At the PBEsol (partly with r2SCAN force constants) + T-matrix and Boltzmann transport level, the Sb_Si defect in 3C-carborundum (F-43m, #216) (charge +1, no free-carrier scattering, 1e20 defects/cm³) (remark: the same calculation in r2SCAN missed its lab check on dopants that give free carriers; the defect's scattering is probably a little low; may not be converged in the phonon mesh; from a small supercell, whose images affect the defect strongly) shows a phonon thermal conductivity at 300 K with mean free paths limited to 20 nm by boundary scattering of 30.3 W m-1 K-1, a phonon thermal conductivity at 300 K with mean free paths limited to 100 nm by boundary scattering of 66.2 W m-1 K-1 and a phonon thermal conductivity at 300 K with mean free paths limited to 1000 nm by boundary scattering of 104 W m-1 K-1.